Computed values

compound  space group  case  functional  remark  result
rock-salt AgF  Fm-3m  r2SCAN structure  r²SCAN  its Fermi surface is small, so slight doping could change this greatly; it has a gap, or nearly one, in some functional, so may be no metal; the lattice has imaginary phonons at 295 K in one or more functionals  product ρλ of resistivity and mean free path (constant mean free path) 516 ×10⁻¹⁶ Ω m²
clean Si(001)-2×1  -  band of the scissor of BH2 bonded to two Ge (one mode per cell) at the reacting site after the step BH3(g) → BH2* + H* (at the two atoms of one dimer (bare Ge and bare Ge)), 2.4 nm² cell  PBEsol  not checked against measurements; the product may have lower forms; rough, from few k-points  infrared intensity (per cell, summed over both in-plane directions) 52 km/mol
SiFI2(a) → SiI2(a) + F(a) on NiSi(111)-Ni/Si  -  -  RPBE//rev-vdW-DF2  not checked against measurements; the surface itself rearranges; a bond is so stretched that an adsorbate may be little more than its pieces  reaction energy (each species adsorbed separately) -0.61 eV
clean Ru(0001)  -  O atom (bonded to 3 Ru of the surface) of the adsorbed product of the step RuO4 → RuO3* + O*, areal coverage of 0.99 per square nanometer  RPBE ΔSCF on r²SCAN+rVV10 geometries  its lab check passed, but had no case like this; the product may have lower forms  core-level O 1s binding energy (from the Fermi level, calibrated to one measured line) 530.39 eV
amorphous InGaZnO4 with a low mass density of 5.53 g cm⁻³  -  In atom (bonded to 5 O; 3.33 Å from the defect) at interstitial H (charge -1; as a hydroxyl; nearest metals In at 2.6 Å, In at 2.7 Å, In at 2.9 Å, Ga at 3.1 Å and In at 3.3 Å)  r²SCAN  not checked against measurements; a learned potential made the glass; metals trap two of the electrons, and in HSE06 such forms are almost never as stable as charge +1; without the cell's charged background, about 0.2 eV higher per unit of positive charge; with the core hole its sign may differ  initial-state In 1s binding-energy shift (relative to its element's mean in the defect-free film) -0.22 eV; initial-state In 1s binding-energy shift (relative to the same atom without the defect) 0.04 eV
clean Mo(110)  -  reaction Mo(NMe2)4 → Mo(NMe2)3* + NMe2* (Mo(NMe2)4 = tetrakis(dimethylamido)molybdenum) at a full inhibitor layer of acetic acid (bound by AcOH → C2H3O* + O* + ½ H2; 3.9 per nm²), less one molecule per cell,, simulation cell cross-section 1.54 nm²  rev-vdW-DF2//r²SCAN+rVV10  not checked against measurements; its electronic state is in doubt; the adsorbed precursor is ionized, so this holds only at about one per cell  activation barrier (from the adsorbed state) 0.46 eV
one Fe atom on free-standing monolayer 1H-MoSe2 with two neighbouring empty Se columns  -  -  rev-vdW-DF2 on r²SCAN+rVV10 geometries  the same calculation in r2SCAN+rVV10 missed its lab check  binding energy (at its deepest site, against the free atom, positive if bound) 4.46 eV; energy relative to the free atom (at the transition state for passing through) -3.95 eV; energy relative to an adatom on the pristine sheet (at its deepest site) -2.60 eV; energy relative to an adatom on the pristine sheet (at the transition state for passing through) -2.10 eV
a 5-layer stack of WSe2 in AbA BcB AbA BcB CbC stacking  -  sites lettered from the bottom, anions in capitals  optB86b-vdW  not checked against measurements  mean electrostatic potential at layer 2's atoms minus layer 1's (from the bottom) -39.2 mV; mean electrostatic potential at layer 3's atoms minus layer 2's (from the bottom) 47.6 mV; mean electrostatic potential at layer 4's atoms minus layer 3's (from the bottom) -48.8 mV; mean electrostatic potential at layer 5's atoms minus layer 4's (from the bottom) -9.8 mV
single gas-phase pair of neutral Ta and Bi atoms  -  lowest-energy electronic solution found, vs. two non-interacting atoms  scalar-relativistic Hartree-Fock  not checked against measurements; lacks spin-orbit coupling, which matters here  interaction energy (2 Å apart) 6.615 eV; interaction energy (2.2 Å apart) 2.368 eV; interaction energy (2.4 Å apart) 0.465 eV
antipolar Pbca phase of ZrO2 with 6.25% Ti substitution on the cation sublattice  -  +2% biaxial strain relative to the polar phase's (111) plane, lowest-energy orientation for this phase, one Zr30Ti2O64 SQS cell  r²SCAN  not checked against measurements  energy relative to the polar Pca21 film 21.6 meV per formula unit
the gas-phase dissociative electron attachment e⁻ + W(CO)4(PH3) → W(CO)3(PH3)⁻ + CO  -  -  B2GP-PLYP-D3(BJ)//ωB97X-D3(BJ)  not checked against measurements  thermochemical threshold energy at 0 K 0.50 eV
amorphous Si3N4 film surface with NH2 and NH site densities of 4.3 and 4.3 nm⁻², respectively  -  reaction [C4H8O]* + Mo(CO)6 → [C4H8O]Mo(CO)5* + CO at a full inhibitor layer of butanal (bound by butanal → C4H8O*; 0.9 per nm²), simulation cell cross-section 1.16 nm²  optB88-vdW//r²SCAN+rVV10  not checked against measurements; its edge-sharing tetrahedra may be unusually reactive; one patch of a glass that a learned potential made; the separated products may be too high; the slab has a lower form  reaction energy (from the separated reactants to the separated products) 1.32 eV
gaseous VF  -  name: vanadium monofluoride  binary-encounter-Bethe (BEB) theory on Hartree-Fock orbitals with an ωB97M-V threshold  not checked against measurements; Hartree-Fock's electronic state may differ from DFT's  electron-impact ionization rate coefficient (Maxwellian electrons, kT = 2 eV) 5.9e-16 m³/s; electron-impact ionization rate coefficient (Maxwellian electrons, kT = 3 eV) 2.8e-15 m³/s; electron-impact ionization rate coefficient (Maxwellian electrons, kT = 5 eV) 1.1e-14 m³/s; electron-impact ionization rate coefficient (Maxwellian electrons, kT = 10 eV) 4.3e-14 m³/s
the gas-phase reaction Sn(NEt2)2 → Sn(NHEt)(NEt2) + C2H4  -  -  r²SCAN-D4//PBE0-D3(BJ)  not checked against measurements  activation enthalpy at 298 K (one step) 239.7 kJ/mol
MoOCl2 adsorbed on Si-terminated hexagonal MoSi2(10-11)  -  -  r²SCAN+rVV10//rev-vdW-DF2  the same calculation in rev-vdW-DF2 missed its lab check on binding energies  harmonic free energy of adsorption at 10 Pa (200 °C) -2.86 eV; harmonic free energy of adsorption at 10 Pa (300 °C) -2.55 eV; harmonic free energy of adsorption at 10 Pa (400 °C) -2.25 eV
Pd5InAs  P4/mmm  r2SCAN structure  r²SCAN  -  ballistic conductance per area (across the (001) plane) 0.266 ×10¹⁵ S/m²; ballistic conductance per area (across the (100) plane) 0.205 ×10¹⁵ S/m²; ballistic conductance per area (across the (110) plane) 0.217 ×10¹⁵ S/m²; ballistic conductance per area (across the (101) plane) 0.225 ×10¹⁵ S/m²; ballistic conductance per area (across the (111) plane) 0.221 ×10¹⁵ S/m²
the gas-phase dissociation Ni(CO)2(PF3)⁻ → Ni(CO)2 + PF3⁻  -  -  ωB97M-V//ωB97X-D3(BJ)  not checked against measurements  dissociation energy at 0 K 2.77 eV
Mo(CO)6-treated amorphous Ta2O5 (4.7 OH/nm², Mo(CO)5 adsorbed, CO released)  -  reaction Mo(CO)5* + H2 → Mo(CO)5(H2) (which leaves the surface), 10 Pa gas pressure, 1.27 nm² cell  transition-state theory on r²SCAN+rVV10  not checked against measurements; one patch of a glass that a learned potential made; the slab has a lower form  log10 of the rate constant of desorption of the gaseous product in s⁻¹ (250 °C) 11.6; log10 of the reaction probability per collision (250 °C) -7.2
the gas-phase dissociation SiHMe2Cl⁻ → SiHMeCl⁻ + CH3  -  -  ωB97M-V//ωB97X-D3(BJ)  not checked against measurements; the ion is at best metastable  dissociation energy at 0 K 1.50 eV
isolated Pb atom on free-standing monolayer 1H-MoS2 containing a tilt grain boundary of misorientation angle 21.8° made of 5- and 7-membered rings with S-S homoelemental bonds  -  adsorption site, 120-atom periodic sheet  r²SCAN+rVV10  the cell has a second, opposite boundary; the spin state depends on the k-mesh  highest filled level relative to the vacuum (on the atom's side) -5.09 eV; lowest empty level relative to the vacuum (on the atom's side) -5.02 eV
clean W(110)  -  reaction HfCl4 → HfCl3* + Cl* at a full inhibitor layer of diethyl disulfide (bound by Et2S2 → 2 C2H5S*; 2.7 per nm²), less one molecule per cell,, 10 Pa gas pressure, 1.48 nm² cell  transition-state theory on rev-vdW-DF2//r²SCAN+rVV10  not checked against measurements; from a constrained structure, not a true saddle; the inhibitors move aside, over an unknown barrier; the rate leaves out the wait in a deeper state, so may be far too fast; the top may be a constrained point on the way into the layer; with estimated vibrations  Arrhenius activation energy of the reaction from the adsorbed state (250 °C) 0.07 eV; log10 of the rate constant of the reaction from the adsorbed state in s⁻¹ (250 °C) 11.4; log10 of the reverse rate constant in s⁻¹ (250 °C) -3.5; log10 of the reaction probability per collision (250 °C) -1.3
SiO2(101) (α-cristobalite, single SiOH: 4.9 nm⁻²)  -  C atom (in C12H15HfS; bonded to H, 2 C and Hf; one of 8 alike) of the adsorbed product of the step O-Hf(MeCp)2(OMe)* + H2S → O-Hf(MeCp)2(SH)* + MeOH (earlier: Hf(MeCp)2Me(OMe) binds at O-H and loses Me as CH4), areal coverage of 0.61 per square nanometer  HSE06 ΔSCF on r²SCAN+rVV10 geometries  not checked against measurements; the product may have lower forms  core-level C 1s binding-energy shift (relative to C bonded to H, 2 C and Hf in gaseous Hf(MeCp)2Me(OMe), 1.42, 1.42 and 2.50 Å from its heavy neighbours) 0.44 eV
gas-phase reaction AlH3(NCMe) → AlH3 + MeCN  -  NCMe: acetonitrile  ωB97M(2)//PBE0-D3(BJ)  this method missed its lab check  bond dissociation enthalpy at 298 K 83.7 kJ/mol
Si3Ge (P-4m2) with Al on 4.17% of the Si sites (1.5×10²¹ cm⁻³)  -  ordered alloy, periodic array of neutral dopants, site beside 2 Si and 2 Ge, at the undoped r2SCAN lattice, site symmetry mm2, no spin-orbit coupling  LAK on r²SCAN geometries  the same calculation in HSE06 missed its lab check; another form is close in energy, and other methods may prefer it  optical effective mass along c (undoped host with as many holes in rigid bands) 0.390 m_e; optical effective mass perpendicular to c (undoped host with as many holes in rigid bands) 0.388 m_e
aqueous cleavage of the Si-O bond of SiF3-OSiH3 (a cluster model of SiO2) by water (helped by NH4⁺)  -  3 additional explicit water molecules, 1 M etchant, associative mechanism  ωB97M-V/SMD//B3LYP-D4  this method missed its lab check  Gibbs energy of the reactant complex relative to the separated reactants (25 °C) 28.2 kJ/mol; Gibbs energy of the first transition state relative to the separated reactants (Si-O forms, 25 °C) 35.4 kJ/mol; Gibbs energy of the first intermediate relative to the separated reactants (adduct, 25 °C) 15.7 kJ/mol; Gibbs energy of the second transition state relative to the separated reactants (H transfer, 25 °C) 19.7 kJ/mol; Gibbs energy of the second intermediate relative to the separated reactants (adduct, 25 °C) 18.2 kJ/mol; Gibbs energy of the third transition state relative to the separated reactants (H transfer, 25 °C) 42.0 kJ/mol
the gas-phase ligand exchange HfCl4 + SiH(CH3)3 → HfHCl3 + SiCl(CH3)3  -  -  transition-state theory with Eckart tunneling on CCSD(T)//ωB97X-D3(BJ)  not checked against measurements; its basis overbinds saddles with such heavy atoms, so the barrier is probably too low  log10 of the rate constant in cm³ molecule⁻¹ s⁻¹ (100 °C, high-pressure limit) -28.6; log10 of the rate constant in cm³ molecule⁻¹ s⁻¹ (200 °C, high-pressure limit) -25.7; log10 of the rate constant in cm³ molecule⁻¹ s⁻¹ (300 °C, high-pressure limit) -23.7; log10 of the rate constant in cm³ molecule⁻¹ s⁻¹ (400 °C, high-pressure limit) -22.4
gaseous RuCl  -  name: ruthenium monochloride  binary-encounter-Bethe (BEB) theory on Hartree-Fock orbitals with an ωB97M-V threshold  not checked against measurements; its ionization threshold is unsure; Hartree-Fock's electronic state may differ from DFT's  total electron-impact ionization cross section at 10 eV 0.267 Å²; total electron-impact ionization cross section at 12 eV 1.02 Å²; total electron-impact ionization cross section at 15 eV 2.62 Å²; total electron-impact ionization cross section at 20 eV 4.88 Å²; total electron-impact ionization cross section at 30 eV 7.52 Å²; total electron-impact ionization cross section at 50 eV 9.41 Å²
zinc blende Al0.67Sc0.33N with O on 12.5% of the anion sites and compensating vacancies on 4.17% of the cation sites  -  stress-free, one quasi-random Al30Sc16N42O6 cell  r²SCAN  not checked against measurements  energy relative to the wurtzite phase 106.3 meV per formula unit
S in fcc Cu at the Σ = 11 symmetric tilt boundary, GB plane (113), rotation axis [1-10]  -  replacing Cu at the most open boundary site, coverage of one solute atom per 0.85 nm²  r²SCAN  this method missed its lab check  segregation energy from a substitutional site in bulk Cu (negative if bound) -0.19 eV
zinc-blende ZnS(110), with one H2S for each top Zn, a third of them split into SH and H  -  band of the bend of SH bonded to Zn (mixed with the bend of SH bonded to three Zn; one mode per cell), 1.2 nm² cell  rev-vdW-DF2  not checked against measurements  infrared intensity (per cell, field normal to the surface) 2.3 km/mol
thorium at the coincidence-lattice interface of iridium (111) with the tantalum-terminated (0001) face of WC-type TaN  -  areal solute density 1/1.02 nm⁻², commensurate 16:13 surface cells, θ = 13.9°, ε(TaN) = 2.7%, 2.7%  PBEsol  the same calculation in r2SCAN missed its lab check; an idealized interface, with no sites tried inside the TaN; the conductor would break within itself first  Rice-Wang change in the work of separation per solute atom (negative if embrittling) (solute on the TaN fracture surface) -0.62 eV
gas-phase dissociative electron attachment e⁻ + Mo(EtCp)(CO)2(NO) → Mo(EtCp)(CO)(NO)⁻ + CO  -  -  r²SCAN-D4//ωB97X-D3(BJ)  not checked against measurements  thermochemical threshold energy at 0 K 0.92 eV